[r²SCAN+rVV10] OH-terminated amorphous Al2O3 (7.2 OH nm⁻²), reaction [C2H3O2]* + WF6 → F* + [C2H3O2]WF5* at a full inhibitor layer of acetic acid (bound by AcOH + OH* → C2H3O2* + H2O; 5.4 per nm²), less one molecule per cell,, cell footprint 1.11 nm² (remark: one patch of a glass that a learned potential made; the reference layer relaxed to a lower form; the slab has a lower form): Bader charge of the reacting Al atom at the transition state = 2.60 e, Bader charge of the reacting O atom at the transition state = -1.15 e, Bader charge of the reacting W atom at the transition state = 3.46 e, Bader charge of the reacting F atom at the transition state = -0.86 e